Calculated properties

## exchange reaction TiBr₄(g) + Ga(CH₃)₃(g) → Ti(CH₃)Br₃(g) + Ga(CH₃)₂Br(g)
ωB97M-V//ωB97X-D3(BJ) results
remark: not checked against measurements
TS enthalpy at 298 K relative to separated reactants (singlet pathway, step 2 of 2): 3.3 kJ mol⁻¹

## clean m-HfO₂(001), O atom (bonded to O and 2 Hf of the surface) of adsorbed atomic O, coverage 0.95 per nm²
r2SCAN ΔSCF on r2SCAN+rVV10 geometries results
remark: its lab check passed, but had no case like this; the surface is metastable, as it has a lower form; less sure, as electrons probably drifted into a level that the hole pulls down
O 1s BE (vs. E_vac of the adsorbate-free surface, one-point calibration to experiment): 537.83 eV
EB(O 1s) − EB(substrate O 1s): 1.78 eV
O 1s final-state shift vs. the substrate line: 0.31 eV

## rhodium metal (Rh) (Fm-3m, No. 225), (7 7 -1) face, unreconstructed, vicinal to (110)
r2SCAN+rVV10 on rescaled PBEsol geometries results
remark: not checked against measurements; run without spin, though a magnetic state lies lower
γ_surf: 3.00 J m-2

## amorphous Ga-Zn oxide (Ga:Zn = 1:2), Zn atom (bonded to 5 O; 2.96 Å from the defect) at an O vacancy holding one H (charge -1; as H on metal; the missing O was bonded to 1 Ga and 2 Zn; nearest metals Zn at 1.5 Å, Ga at 1.6 Å, Zn at 1.9 Å, Ga at 3.2 Å and Zn at 3.2 Å)
r²SCAN results
remark: such values missed their lab check; a learned potential made the glass; metals trap two of the electrons, and in HSE06 such forms are almost never as stable as charge +1
nuclear quadrupole coupling constant C_Q of ⁶⁷Zn: -16.3 MHz
asymmetry parameter η of the electric field gradient tensor: 0.63

## aqueous [Ge(HPO4)(H2PO4)(OH)3(H2O)]²⁻, octahedral, singlet, ligand bound by 2 phosphoryl O, protonated at phosphoryl O ×3; ligand, in any protonation state: phosphate
ωB97M-V/SMD//B3LYP-D4 with 12 explicit outer waters results
total IAO charge on the outer water molecules: -0.45 e

## the reaction Co(EtCp)2* → Co(EtCp)* + (EtCp)* on Si-terminated CoSi2(111) precovered with 16.1 Si per nm², 1.49 nm² cell
r2SCAN+rVV10//rev-vdW-DF2 results
remark: the same calculation in rev-vdW-DF2 missed its lab check on clean surfaces' barriers; DFT didn't follow the whole path; it binds differently on the clean surface; the clean surface's value is doubtful
transition-state energy relative to that on the clean surface, both referenced to the gas phase: -0.16 eV

## a-GaZnO (Ga:Zn = 1:1), O atom (bonded to 2 Ga and 1 Zn; to 2 Ga and 2 Zn without the defect; 1.77 Å from the defect) at interstitial H (charge +1; as a hydroxyl; nearest metals Ga at 2.3 Å, Ga at 2.3 Å, Zn at 2.4 Å, Ga at 2.7 Å and Zn at 3.0 Å)
LAK on r2SCAN geometries results
remark: such values missed their lab check; a learned potential made the glass; includes a lasting rearrangement of the glass
¹⁷O C_Q: 4.23 MHz

## Sc(N(CH₃)₂)3 + NH₂ → Sc(CH₃NCH₂)(N(CH₃)₂)2 + NH₃ in the gas phase
transition-state theory with Eckart tunneling on r2SCAN-D4//ωB97X-D3(BJ) results
remark: not checked against measurements; in ωB97M-V at 300 °C it's limited by collisions, so only an upper bound; overstated, as the saddle lies below the reactants
log₁₀ of the rate coefficient in cm³ molecule⁻¹ s⁻¹ at 100 °C in the high-pressure limit: -9.2
log₁₀ of the rate coefficient in cm³ molecule⁻¹ s⁻¹ at 200 °C in the high-pressure limit: -9.2
log₁₀ of the rate coefficient in cm³ molecule⁻¹ s⁻¹ at 300 °C in the high-pressure limit: -9.1
log₁₀ of the rate coefficient in cm³ molecule⁻¹ s⁻¹ at 400 °C in the high-pressure limit: -9.1

## bare Nb(110) surface, ordered monolayer of the thiol C6H6S (R-SH → RS* + ½ H2, R = phenyl)
rev-vdW-DF2 results
remark: not checked against measurements; a small difference, which magnifies errors; at one density or more, a ring has leant over, and binds through its carbons
ΔE_rxn per additional molecule for a coverage change from 3.72 to 4.34 nm⁻² (exothermic if negative): -1.2 eV

## amorphous mixed oxide of indium, gallium and zinc in the atomic proportions 1:2:1, Ga atom (bonded to 4 O; 3.16 Å from the defect) at an O vacancy (charge +2; the missing O was bonded to 1 In and 2 Ga; nearest metals In at 2.4 Å, Ga at 2.4 Å, Zn at 2.7 Å, Zn at 2.8 Å and Zn at 3.0 Å)
HSE06 on r2SCAN geometries results
remark: such values missed their lab check; a learned potential made the glass; the sign means little, as η is near 1
⁷¹Ga NMR quadrupolar coupling parameter C_Q: -10.7 MHz

## amorphous mixed oxide of indium, gallium and zinc in the atomic proportions 2:1:2, Zn atom (with a share of the trapped electrons; neighbours O at 1.95, 2.00 and 2.24 Å; nearest metal In at 2.56 Å; 4.37 Å from the defect) at interstitial H (charge -1; as a hydroxyl; nearest metals Zn at 2.4 Å, Zn at 2.5 Å, In at 2.7 Å, In at 2.9 Å and In at 3.0 Å)
r²SCAN results
remark: not checked against measurements; a learned potential made the glass; it may ionize in a larger cell; metals trap two of the electrons, and in HSE06 such forms are almost never as stable as charge +1; includes a lasting rearrangement of the glass; without the cell's charged background, about 0.2 eV higher per unit of positive charge; with the core hole its sign may differ
Zn 1s binding energy shift without final-state effects, relative to the Zn average in the defect-free film: 0.54 eV
change in the atom's initial-state Zn 1s binding energy on introducing the defect: 0.52 eV

## wurtzite aluminum nitride, pair made of Ga on the Al site and Si on the Al site, charge +1
r²SCAN results
net atomic charge from Bader analysis for one Al atom 3.4 Å from the center of the defect: 2.41 e
net atomic charge from Bader analysis for one N atom 3.4 Å from the center of the defect: -2.41 e
net atomic charge from Bader analysis for one Al atom 3.5 Å from the center of the defect: 2.41 e
average Bader charge of 4 Al atoms 4.1 Å from the defect center: 2.41 e

## Si-C bond breaking by acid hydrolysis (H₃O⁺, aqueous) in the Si(OH)₃-CH₃ cluster model of a low-dielectric-constant organosilicate, 1 further explicit water, etchant at 1 mol/L, dissociative path
ωB97M-V/SMD//B3LYP-D4 results
remark: this method missed its lab check; with so few waters the separated reactants lie too high, so the etchant seems too reactive
electronic energy ΔE of the prereaction complex referenced to the free reactants: -35.7 kJ mol⁻¹
electronic energy of the first transition state relative to the separated reactants (Si-C breaks and H transfer): 114.8 kJ/mol
electronic energy of the first intermediate relative to the separated reactants (with the bond broken and nothing in its place): 84.7 kJ/mol
relative electronic energy of TS2 (H transfer, separated reactants as zero): 92.8 kJ mol⁻¹
electronic energy of the second intermediate relative to the separated reactants (with the bond broken and nothing in its place): 93.3 kJ/mol
electronic energy of the product complex relative to the isolated reactants: -90.9 kJ mol⁻¹

## amorphous In-Ga-Zn oxide (In:Ga:Zn = 2:1:3), Zn atom (bonded to 4 O; 2.75 Å from the defect) (the lower in coupling of 2 such) at interstitial H (charge +1; as a hydroxyl; nearest metals In at 2.5 Å, Zn at 2.6 Å, In at 2.6 Å, Zn at 2.7 Å and Zn at 2.8 Å)
r²SCAN results
remark: such values missed their lab check; a learned potential made the glass
nuclear quadrupole coupling constant C_Q of ⁶⁷Zn: -21.1 MHz
asymmetry parameter η of the electric field gradient tensor: 0.56

## glassy LaAlO₃, reaction La-O + HCl → La-Cl + H-O of one molecule with one La-O bond, at one 2.5 Å bond picked for a low transition state, with the attacked La bonded to 6 O, and the leaving O to 1 Al and 3 La at angles of 91°, 111° and 141° to the bond
PBE0-D3(BJ) on r2SCAN+rVV10 geometries results
remark: a learned potential made the glass
theoretical zone-center band gap of the bare supercell before adding the molecule: 6.00 eV

## a-InZnO (In:Zn = 5:1), O atom (bonded to 2 In and 1 Zn; 2.73 Å from the defect) at interstitial H (charge +1; as a hydroxyl; nearest metals Zn at 2.5 Å, In at 2.6 Å, In at 2.6 Å, In at 3.0 Å and Zn at 3.2 Å)
r²SCAN results
remark: such values missed their lab check; a learned potential made the glass
¹⁷O C_Q: 5.07 MHz
asymmetry parameter η of the electric field gradient tensor: 0.15